[r2SCAN] Cs2Li4Br3Cl3 (I222) (remark: doubtful): orientationally averaged effective hole mass (harmonic average) = 3.387 m_0
[r2SCAN] CaY3 (Pmm2): density of states N(E) averaged over approximately EF ± 0.2 eV = 1.970 states/eV per atom, average Fermi velocity = 2.086 10⁵ m/s, ħω_p (directional average) = 2.950 eV, (ρλ)_avg over directions = 13.83 10⁻¹⁶ Ω m², structural energy difference relative to the P-6m2 form = 51.05 meV atom⁻¹
[PBEsol] Tl2ZrCl4Br2 (C2/m): θD from elastic constants = 82.51 K
[optB88-vdW] YScCu2Te4 (P2/m): mean atomic volume = 28.0 Å3/atom
[HSE06] Sr2LaNbO6 (R-3), in the Ba2LaNbO6 lattice: calculated smallest valence-to-conduction band gap at the same k-point = 4.836 eV
[WC] CsKPdO2 (C2/m): calculated smallest valence-to-conduction band gap at the same k-point = 1.375 eV
[HSE06] Cd3ZnSe4 (I-42m) (remark: without LO-TO splitting): ω_max(Γ) = 199 cm-1
[PBEsol] RbK2NaBr4 (P2/m), (001) in-plane biaxial strain of +1.5%: softest optical mode frequency at q = 0 (negative if unstable) = 37.06 cm-1, average high-frequency dielectric constant = 2.667, mean long-wavelength refractive index = 1.633
[r2SCAN] MgBe2S3 (Cc): ε(0) = 7.3
[PET-OMat-S (machine-learned potential)] HfTaNi2Ge4 (P4mm) (remark: without LO-TO splitting): ω_max(Γ) = 265 cm-1
[PBEsol] AlSc4InN6 (P3m1): enthalpy of formation = -1.52 eV/atom
[r2SCAN+D3(BJ)] KNaLiVSe4 (I-4): softest optical mode frequency at q = 0 (negative if unstable) = 50.02 cm-1
[AM05] Ca3BSbO3 (P6_3/mmc): average high-frequency dielectric constant = 5.576, mean long-wavelength refractive index = 2.361, Δn (ne − no) = -0.124
[AM05+SOC] YPt2B2C (I4/mmm): density of states N(E) averaged over approximately EF ± 0.2 eV = 0.359 states/eV per atom
[PBEsol] CrNb2CN2 (Immm), (010) in-plane biaxial strain of -3%: magnetization M = 0.00 Bohr magnetons per atom
[PBEsol] SrAgSCl (P4/nmm), uniaxial strain ε = -2.4% along [001]: E_strained − E_unstrained = 1.678 meV atom⁻¹, uniaxial stress (+ tensile, − compressive) = -0.991 GPa
[HSE06] La2Cu2GeAl (P-6m2) (remark: doubtful: it includes the strain energy of another functional's geometry): enthalpy of formation = -0.54 eV/atom
[PBEsol] HgPb2Sn2Te5 (Imm2) (remark: without LO-TO splitting): ω_max(Γ) = 118 cm-1
[MACE-MPA-0 (machine-learned potential)] TiNb2Mo3 (Cmm2), biaxially strained by +3.6% in the (100) plane, cell otherwise fixed (remark: without LO-TO splitting): ω_max(Γ) = 187 cm-1
[LAK] Ta4Cu3 (P6/mmm): density of states N(E) averaged over approximately EF ± 0.2 eV = 0.696 states/eV per atom
[r2SCAN+SOC] NbIrPb (F-43m): enthalpy of formation = -0.28 eV/atom
[BEEF-vdW] Sr2BN2I (R-3m) (remark: doubtful): orientationally averaged effective hole mass (harmonic average) = 3.888 m_0
[PBEsol] Mg3Y4Al (P4/mmm): mean atomic volume = 25.5 Å3/atom
[r2SCAN] YInF4 (C2/c): average high-frequency dielectric constant = 2.837, mean long-wavelength refractive index = 1.684